Compound	Case	Functional	Remark	Result
vacant O site near the boundary between non-crystalline Al$_2$O$_3$ and non-crystalline InGaZn$_4$O$_7$	6.4 Å into the amorphous InGaZn4O7 from interface 1, at a site bonded to 1 Ga + 1 In + 2 Zn	r2SCAN	one site in one model; one charge is only metastable; the glass itself may hold the carrier; not converged with the cell's size; a lower structure may be missing; the same calculation in HSE06 missed its lab check	E$_t$ − E$_v$ (+2/+1), a-InGaZn$_4$O$_7$ 1.51 eV
O vacancy with added N near the amorphous HfO$_2$/amorphous InGaZn$_4$O$_7$ interface	1.0 Å into the amorphous HfO2 from interface 1	r2SCAN	one site in one model; the glass itself may hold the carrier; a nearby site is lower; a lower state of another sort isn't counted; includes a wider rearrangement of the stack; the same calculation in HSE06 missed its lab check	E$_t$ − E$_v$ (+3/+2), a-InGaZn$_4$O$_7$ 0.46 eV